Computed values

crystal  system  theory  remark  new Si-F bond length in the product [Å]  new O-H bond length in the product [Å]
a-SiO2 (1.4 free OH nm⁻²)  etch step (*O)2SiF2 + HF(g) + NH3(g) → (*O)SiF3 + *OH + NH3(g) (HF breaking the Si-O back bond, with NH3 as the proton's relay; once the site has reacted with 1 HF), at the Si that starts bonded to F at 1.58, F at 1.58, O at 1.59 and O at 1.61 Å, whose 1.59 Å bond breaks, 1.45 nm² cell  r²SCAN+rVV10  one patch of a glass that a learned potential made; one site of one small amorphous model; other bonds change too; the product has a lower form; the surface is metastable, as it has a lower form  1.57  0.96